Computed values

With DFT (LDA), we obtain for C10H10F6ClN2P (C2/m) (remark: doubtful) a hole effective mass (harmonic mean over directions) of 5.884 mₑ.
With SevenNet-l3i5 (machine-learned potential), we obtain for Ga3BP2Sb2 (Cm) a V/N of 22 Å³ per atom.
Calculations on La4SiGeBr4 (P2/m) (+1.2% shear strain between [100] and [010]) with rev-vdW-DF2 yield an energy relative to the unstrained structure of 0.340 meV per atom and a τ of 0.274 GPa.
With DFT-r2SCAN, we obtain for ScPd4ZnGa2 (I-4m2) a V/N of 15 Å³ per atom.
With AM05, we obtain for ZrCrSb (Pnma) a largest local spin magnetic moment μ_spin of 2.410 Bohr magnetons.
With AM05, we obtain for MoIrCu4 (F-43m) an average DOS within approximately ±0.2 eV of the Fermi level of 0.741 states/eV per atom.
With MACE-MPA-0 (machine-learned potential), we obtain for MnAl2 (P4/mmm) a ΔE_f of -0.2 eV per atom.
Calculations on PdCu (Pnma) with DFT-r2SCAN yield a ΔE relative to the CsCl-type structure of 20.73 meV per atom.
With DFT-r2SCAN, we obtain for HfGa2F8 (C2/m) a calculated band-gap energy of 4.8 eV.
With DFT-PBEsol, we obtain for CaMgGa4 (P6/mmm) a V/N of 19 Å³ per atom.
Calculations on U2RhCd8 (P4/mmm) with TM yield an average DOS within approximately ±0.4 eV of the Fermi level of 1.067 states/eV per atom.
Calculations on HfPd4Sn3 (R-3m) with DFT-PBEsol (remark: doubtful: two programs disagree under PBEsol) yield a n at 193 nm of 1.337.
Calculations on NaLi2Rh3S6 (R-3) (+0.8% uniaxial strain along [0001]) with DFT-PBEsol yield a V/N of 16 Å³ per atom.
With MVS, we obtain for Ta3W2Nb3 (Imm2) (at 8 GPa) an average DOS within approximately ±0.2 eV of the Fermi level of 0.964 states/eV per atom.
With DFT-PBEsol, we obtain for CrPd5Te (P4/mmm) (at 16 GPa) a total magnetic moment per atom of 0.0 μB per atom.
Calculations on Pb4SnSe2Te3 (Imm2) (+1.5% biaxial strain in the (010) plane) with PET-OMat-S (machine-learned potential) yield an energy relative to the unstrained structure of 3.179 meV per atom and a mean biaxial stress (tension positive) of 0.987 GPa.
With DFT-PBEsol, we obtain for double perovskite Ba2NiMoO6 a total magnetic moment per atom of 0.2 μB per atom.
With RPA@r2SCAN, we obtain for scandium disilicide (I4/mmm) a ΔE_f of -0.2 eV per atom.
With DFT-r2SCAN, we obtain for Ba3SrTa2O9 (P63/m) (+2.4% biaxial strain in the (0001) plane) (remark: doubtful) a hole effective mass (harmonic mean over directions) of 4.892 mₑ.
Calculations on Al4NP2Sb (Pmm2) with DFT-HSE06 yield an average DOS within approximately ±0.2 eV of the Fermi level of 0.030 states/eV per atom.
With DFT-HSE06, we obtain for W2CoRh (P1) (P1 order with 50% unlike pairs) a calculated band-gap energy of 0.0 eV.
With MACE-MPA-0 (machine-learned potential), we obtain for Hf2VW3 (P4/mmm) a V/N of 17 Å³ per atom.
Calculations on BaPdPb3 (I4mm) with DFT-HSE06 yield a V/N of 30 Å³ per atom.
With DFT-r2SCAN, we obtain for YScTi4Co2 (Pm) (at 5 GPa) a d_max from Ti to its first coordination shell of 2.399 Å and a relative volume variation of -4.827 %.